formula & symmetry & case & method & remark & result & measured \\
\hline
Mn₃Sn₂Ti₆Tl & Cmmm, orthorhombic & - & vdW-DF3-opt2 & - & calculated bandgap 0.0 eV & - \\
CaIn₂Se₄ & I422, tetragonal & - & DFT-PBEsol & - & volume per atom 27 Å³/atom & - \\
YSc2Al6 & P6/mmm & - & DFT-HSE06 & - & C33 114.2 GPa; C44 79.39 GPa; Poisson's ratio from the Hill-averaged bulk and shear moduli 0.177; polycrystalline longitudinal sound velocity 7.310 km s⁻¹; polycrystalline transverse sound velocity 4.577 km s⁻¹; Debye temperature ΘD from the average sound velocity 560.3 K & - \\
Pd6GeSi2 & P-6 & - & SevenNet-l3i5 (machine-learned potential) & - & C44 58.01 GPa; Poisson's ratio from the Hill-averaged bulk and shear moduli 0.393; polycrystalline longitudinal sound velocity 4.807 km s⁻¹; polycrystalline transverse sound velocity 2.021 km s⁻¹; Debye temperature ΘD from the average sound velocity 276.7 K & - \\
CsInF3 & Fm-3m & - & DFT-PBEsol & - & E_f -2.5 eV/atom & - \\
Cd₂O₄Rb₂Sr & C2/m, monoclinic & - & r2SCAN+D3(BJ) & - & calculated Eg (direct) 1.761 eV & - \\
C₂INO & P1̄, triclinic & - & HSE06+D3 & - & volumetric mass density 2.615 g/cm^3; ⟨dNN⟩ 1.360 Å; unit-cell edge length a 4.376 Å; lattice constant b 7.187 Å; unit cell dimension c 7.992 Å; average distance from the I site to its first coordination shell 2.105 Å & - \\
HfCoNiSi3 & R3m & -1% biaxial strain in the (0001) plane & DFT-PBEsol & without LO-TO splitting & highest Γ-point phonon frequency 357 1/cm & - \\
GeHfO₄ & I4₁/amd, tetragonal & - & DFT-PBEsol & - & Debye temperature ΘD from the average sound velocity 513.0 K & - \\
GaNaO₄Si & I4̄, tetragonal & - & DFT-r2SCAN & doubtful & mh* (harmonic average over directions) 2.988 m₀ & - \\
ordered Sc₀.₅In₀.₅N & P2/m, monoclinic & - & DFT (LDA) & - & electron band mass 0.42 m₀ & - \\
Ba2IrO4 & I4/mmm & -1.5% uniaxial strain along [110] & DFT-PBEsol & - & mean density of states in a window of roughly ±0.2 eV centred on EF 0.504 states/eV per atom; E_strained − E_unstrained 1.797 meV per atom; stress along the uniaxial loading direction (positive for tension) -2.626 GPa & - \\
HfO₃Sr & Cmcm, orthorhombic & - & r2SCAN+D3(BJ) & - & average electronic part of the relative permittivity 4.081; directionally averaged long-wavelength refractive index 2.020 & - \\
CoInIrSc & F4̄3m, cubic & - & GAM & - & C44 104.8 GPa; Poisson's ratio from the Hill-averaged bulk and shear moduli 0.262; polycrystalline longitudinal sound velocity 4.811 km s⁻¹; polycrystalline transverse sound velocity 2.732 km s⁻¹; Debye temperature ΘD from the average sound velocity 356.7 K & - \\
HfO2 & Pmn21 & - & PET-OMat-S+D3(BJ) (machine-learned potential) & - & lattice thermal conductivity (κxx + κyy + κzz)/3 at room temperature 11.99 W/mK; average lattice thermal conductivity of the isotopically pure crystal at room temperature 12.03 W/mK & HfO2 (phase not stated): thermal conductivity 1.1 W/(m K) (298 K) \\
ordered Sn₀.₃Si₀.₇ & R3m, rhombohedral & using the Ge₃Si₇ cell parameters & MACE-MPA-0 (machine-learned potential) & - & lowest optical phonon frequency at Γ (imaginary shown as negative) 25.50 1/cm & - \\
Zr2AlC & R3m & - & DFT-r2SCAN & without LO-TO splitting & highest Γ-point phonon frequency 570 1/cm & - \\
Sn2TiS3Se3 & P3m1 & - & optPBE-vdW & - & E_f -0.7 eV/atom & - \\
AgNi₂W & P4/mmm, tetragonal & - & DFT (LDA) & - & mean density of states in a window of roughly ±0.2 eV centred on EF 0.552 states/eV per atom; average band velocity magnitude at EF 4.559 10⁵ m/s & - \\
FePt2Ni & P4/mmm & - & EAM (force field) & without LO-TO splitting & highest Γ-point phonon frequency 240 1/cm & - \\
Ta₂V₂W₃ & R3̄m, rhombohedral & - & DFT-PBEsol & - & C33 333.8 GPa; C44 69.10 GPa; Poisson's ratio from the Hill-averaged bulk and shear moduli 0.379; polycrystalline longitudinal sound velocity 4.659 km s⁻¹; polycrystalline transverse sound velocity 2.055 km s⁻¹; Debye temperature ΘD from the average sound velocity 277.7 K & - \\
Ag₃Au₄CuSc₄ & I4mm, tetragonal & - & r2SCAN+SOC & - & E_f -0.6 eV/atom & - \\
NbV2 & Fd-3m & - & DFT (LDA) & without LO-TO splitting & highest Γ-point phonon frequency 371 1/cm & - \\
Cs₄HITe & I4mm, tetragonal & - & DFT-HSE06 & - & unit-cell edge length a 5.800 Å; unit cell dimension c 20.19 Å; volumetric mass density 3.849 g/cm^3; ⟨dNN⟩ 3.366 Å; mean shortest distance from Cs to any other atom 3.234 Å & - \\
AlMoZn₂ & P4/mmm, tetragonal & - & HISS+SOC & - & lowest optical phonon frequency at Γ (imaginary shown as negative) 175.5 1/cm & - \\
K₂LiNbO₄ & I4̄, tetragonal & - & HISS+SOC & - & calculated bandgap 6.9 eV & - \\
Al2S3 & C2/m & -3% biaxial strain in the (001) plane & r2SCAN+D3(BJ) & - & volume per atom 21 Å³/atom & - \\
HfInTiZn & P4mm, tetragonal & biaxial ε∥ = +1.2%, (001) plane & rev-vdW-DF2 & - & volume per atom 19 Å³/atom & - \\
Ba₂Cl₂S & P3̄m1, trigonal & - & TASK & - & electron band mass 0.66 m₀ & - \\
Nb6Pt3CuNi2 & C2/m & - & DFT-PBEsol & - & volume per atom 15 Å³/atom & - \\
MgO₅SiTi & Cc, monoclinic & - & r2SCAN+D3(BJ) & - & calculated bandgap 3.4 eV & - \\
Ti₄V & I4/m, tetragonal & - & TASK & - & calculated bandgap 0.0 eV & - \\